{"formula": "Si", "case": "Au substitutional complexed with Li at an interstitial site, net spin 2 μB at charge 0 and 1 μB at charge -1", "xc": "HISS", "remark": "the spin is unsure; the carrier changes its orbital on the way; from an extrapolated curve; such barriers missed their lab check, and real ones can be far lower", "height of the crossing point above the initial-state minimum in the configuration coordinate diagram, electron capture at q = 0 [eV]": 0.30, "classical hole capture barrier at charge -1 from the configuration coordinate diagram [eV]": 1.30}
{"formula": "GaN", "case": "As atom occupying a N lattice site complexed with a F atom occupying a N lattice site, net spin 1 μB at charge +1 and 0 μB at charge 0", "xc": "DFT (r2SCAN)", "remark": "one charge is never the lowest (negative U); from an extrapolated curve; such barriers missed their lab check, and real ones can be far lower", "classical hole capture barrier at charge 0 from the configuration coordinate diagram [eV]": 0.12}
{"formula": "ZnSe", "case": "Cu atom occupying a Zn lattice site, net spin 1 μB at charge 0 and 0 μB at charge -1", "xc": "hybrid DFT (HSE06)", "remark": "from an extrapolated curve; such barriers missed their lab check, and real ones can be far lower", "classical hole capture barrier at charge -1 from the configuration coordinate diagram [eV]": 0.31}
{"formula": "hexagonal La2O3", "case": "N atom occupying an O lattice site, net spin 0 μB at charge +5 and 1 μB at charge +4", "xc": "HISS", "remark": "an unsure charge correction; such barriers missed their lab check, and real ones can be far lower", "height of the crossing point above the initial-state minimum in the configuration coordinate diagram, electron capture at q = +5 [eV]": 1.46, "Marcus barrier height for electron trapping at the defect with charge +5 [eV]": 1.31}